[HSE06] 3C-SiC, Mo on the C site: distance between Mo and its nearest neighbor Si in the +2 charge state = 2.25 angstrom, molybdenum displacement from the lattice site in the +2 charge state = 0.95 angstrom, distance between Mo and its nearest neighbor Si in the +1 charge state = 2.22 angstrom, molybdenum displacement from the lattice site in the +1 charge state = 1.01 angstrom, distance between Mo and its nearest neighbor Si in the 0 charge state = 2.22 angstrom, molybdenum displacement from the lattice site in the 0 charge state = 1.05 angstrom
[r²SCAN+rVV10] 2-atom Sb cluster on the bare AlN(10-10) surface, most stable structure located, not reacted with the substrate (remark: this method missed its lab check): Eb = [n E_adatom/slab − E_cluster/slab − (n − 1) E_slab]/n = 0.71 eV, adatom detachment energy (one atom, final state an isolated adatom) = 1.43 eV, per-atom atomisation energy of the adsorbed cluster into gas-phase atoms, leaving the clean slab = 3.02 eV